compound, space group, system, theory, remark, result
Ti_W + H adatom pair in a suspended 2H-WS2 monolayer, -, -, hybrid DFT (HSE06), "the same atoms are lower as another defect; such sites, shapes and spins missed their lab check", "nearest-neighbor Ti–S distance in charge state 0 2.38 angstrom; Bader charge of the Ti atom in charge state 0 1.68 e; nearest-neighbor H–S distance in charge state 0 1.35 angstrom; H height above the top atomic layer in charge state 0 1.23 angstrom; Bader charge of the H atom in charge state 0 0.08 e; spin magnetic moment per supercell, charge state -1 0.0 μB"
3R-MoS2, R3m, interstitial Ti, DD-RSH-CAM, -, "shortest Ti–S bond length, q = +2 2.44 angstrom; shortest Ti–S bond length, q = +1 2.43 angstrom; shortest Ti–S bond length, q = 0 2.43 angstrom"